Simulation summary

Calculations on ZrHfS₂Se₂ [P3m1, trigonal] (+1.2% equibiaxial strain in (0001)) with LDA+SOC yield a computed band gap E_g of 0.25 eV.

Calculations on ZnO [F4̄3m, cubic] (+1.5% equibiaxial strain in (111)) with PBEsol yield a computed band gap E_g of 0.52 eV. In experiments on unstrained ZnO (zinc blende, F-43m), the band gap is 3.27 eV.

Calculations on Cu₅AuBr₆ [P3m1, trigonal] with GFN1-xTB (tight binding) yield a computed band gap E_g of 1.06 eV.

Calculations on Bi2TeSe [P3m1] with rev-vdW-DF2 (remark: doubtful: the gap is so narrow that the bands may be crossed or inverted) yield a computed band gap E_g of 0.07 eV.

With PBEsol, we obtain for AlInC3N6 [R3c] a computed band gap E_g of 2.36 eV.

Calculations on TaSiC₂ [P3m1, trigonal] (P3m1-ordered, unlike-pair fraction 25%) with LAK yield a computed band gap E_g of 0.00 eV.

Calculations on PdPtSe₄ [P2₁/c, monoclinic] (+1% [001] uniaxial strain) with HSEsol yield a computed band gap E_g of 0.68 eV.

With PBE0, we obtain for tausonite (TiSrO₃) (at 6 GPa) a computed band gap E_g of 4.09 eV. When TiSrO3 (cubic perovskite, Pm-3m) at ambient pressure is measured, the band gap is 3.25 eV.